First-principles data

## MgPdCuGa (space group F-43m)
r2SCAN meta-GGA results
density of states N(E) averaged over approximately EF ± 0.2 eV: 0.285 states/eV per atom
average Fermi velocity: 11.43 10⁵ m/s

## Ba2AgMg (space group Amm2)
SevenNet-l3i5 (machine-learned potential) results
remark: without LO-TO splitting
highest-frequency Γ mode without LO–TO splitting: 160 cm^-1